Computed values

Cs$_3$Co$_2$O$_5$ [P2$_1$2$_1$2$_1$] by HSE06 hybrid DFT => net spin moment 0.10 μB/atom
NaAgCrO4 [Cmcm] by r2SCAN+rVV10 => net spin moment 0.00 μB/atom
Ba$_2$CuO$_2$Br$_2$ [P2$_1$/m] by r2SCAN+rVV10 => net spin moment 0.00 μB/atom
MnKO2 [Pmc21, no. 26] by r2SCAN+U => net spin moment 0.00 μB/atom